{"formula": "GaAs–GaP alloy (10% GaP) doped with Zn to 10^20.25 cm⁻³, grown at 1000 °C, anion share 0.7 and a hydrogen partial pressure of 10^−1 bar, with a post-growth anneal at 475 °C", "xc": "VASP (PBEsol with hybrid band edges)", "acceptor depth [eV]": 0.0246}
{"formula": "cubic GaN doped with magnesium to a concentration of 10^15.7 cm⁻³ and annealed at 800 °C after growth at 800 °C, anion share 1 and a hydrogen pressure of 10^0 bar", "xc": "HSE (33% exact exchange)", "remark": "hydrogen from H2 or its compound with the anion, whichever gives it the lower chemical potential", "acceptor depth [eV]": 0.351}
{"formula": "CuInSe2 grown at 640 °C (anion share 1, Cu share 0.8) with Li at a doping level of 10^15.7 cm⁻³", "xc": "HSE with 33% exact exchange", "acceptor depth [eV]": 0.0386, "supersaturation Δμ [eV]": -1.11}
{"formula": "crystal of Cu2O with lithium doping of 10^19.6 per cm³, thermally annealed at 900 °C following 990 °C growth at anion share 0.45 under hydrogen at 10^0 bar", "xc": "HSE06 with PBEsol spin-orbit and vibrational shifts", "remark": "hydrogen from H2 or its compound with the anion, whichever gives it the lower chemical potential", "acceptor depth [eV]": 0.145}